First-principles data

tetragonal LaAuGa₆ [P4/mmm, tetragonal]; r²SCAN+SOC; V/N 19.6 Å^3/atom
orthorhombic SrSn₂Se₃ [Immm, orthorhombic]; PBEsol; V/N 27.7 Å^3/atom
orthorhombic HfTi₂N₂ [Immm, orthorhombic], P = 2.5 GPa; HISS; density of states within about 0.2 eV of the Fermi energy 0.262 states/eV per atom
InGaSeS [Pm]; r²SCAN; ⟨dNN⟩ for S 2.278 Å; ⟨dNN⟩ for Se 2.384 Å
hexagonal IrPb [P6₃/mmc, hexagonal]; r²SCAN; density of states within about 0.4 eV of the Fermi energy 0.539 states/eV per atom
tetragonal PVO₄ [I4₁/amd, tetragonal]; LDA; magnetic moment per atom 0.33 μB per atom
monoclinic SnZn₄Te₂Se₃ [Cm, monoclinic]; PBEsol; harmonic mean of the directional hole effective masses 0.651 mₑ; modulus of rigidity (Hill average) 15.40 GPa; E_Hill 41.36 GPa; Hill-averaged Poisson ratio 0.343; aggregate compressional wave velocity VP 3.412 km s⁻¹
monoclinic BaKAuF₆ [C2, monoclinic]; HSE06; E_f -2.40 eV/atom
tetragonal Sc₂SbSe [P4/mmm, tetragonal], cell parameters taken from Sc₂AsSe; HSE06; computed band gap 0.00 eV
orthorhombic TaWSi₂ [Amm2, orthorhombic]; HSE06; transverse sound velocity vt of the polycrystalline aggregate 2.868 km s⁻¹; ΘD (elastic) 390.4 K
monoclinic Ga₄BAs₃Sb₂ [Cm, monoclinic]; PET-OMat-S (machine-learned potential) (remark: without LO-TO splitting); ω_max(Γ) 556 cm^-1
B2Se3 [Cmc21]; PBEsol; ε(0) 9.7